Simulation summary

- Ca2RhC2 in P-3m1: DFT (r2SCAN) net magnetization 0.0 Bohr magnetons per atom
- Fr2RuCl6 in Fm-3m: r²SCAN+rVV10 shortest Ru–Cl distance 2.34 Å, shortest Fr–Cl distance 3.64 Å
- Nb6V2W in P-1: DFT (r2SCAN) principal EFG component Vzz at the V site 0.93 ×10²¹ V/m², EFG asymmetry parameter η at the V site 0.79, absolute value of eQV_zz/h at the vanadium nucleus 1.17 MHz, highest pure quadrupole resonance frequency of vanadium 0.235 MHz, principal EFG component Vzz at the W site -6.74 ×10²¹ V/m², EFG asymmetry parameter η at the W site 0.84
- Sr2Rh3PtBi4 in P-4m2: r²SCAN+rVV10 mean Sr Bader volume 19.8 Å³, mean Rh Bader volume 23.5 Å³, mean Pt Bader volume 26.1 Å³, mean Bi Bader volume 26.4 Å³
- Au6Zn2In in C2/m: DFT (r2SCAN) principal EFG component Vzz at the Zn site 3.41 ×10²¹ V/m², EFG asymmetry parameter η at the Zn site 0.09, absolute value of eQV_zz/h at the zinc nucleus 10.1 MHz, highest pure quadrupole resonance frequency of zinc 3.02 MHz, principal EFG component Vzz at the In site -9.62 ×10²¹ V/m², EFG asymmetry parameter η at the In site 0.51
- Rb2NbCl6 in Fm-3m: r²SCAN+rVV10 number of electrons in occupied 4p states per Rb atom 6.0, occupied Rb 4p band centre relative to the VBM -10.94 eV, number of electrons in occupied 4d states per Nb atom 3.5, number of electrons in occupied 3p states per Cl atom 5.5, occupied Cl 3p band centre relative to the VBM -3.88 eV
- 3R-Nb2CS2: hybrid DFT (HSE06) calculated E_gap 0.0 eV [lab value: Nb2CS2 (MXene): band gap = 0 eV (a metal, no gap)]
- Li2EuGeSe3S in Cm: DFT (r2SCAN) E_hull 4 meV atom⁻¹, atomisation energy per atom 3.78 eV/atom, D_calc 4.59 g/cm^3